| Compound | Space group | Method | Remark | ΔE_mix vs. R-3m LaTlSe₂ and R-3m YTlSe₂ [meV per atom] |
|---|---|---|---|---|
| LaY₂Tl₃Se₆ | C2/m, no. 12 | HSE06 hybrid DFT | doubtful: it includes the strain energy of another functional's geometry | 4.273 |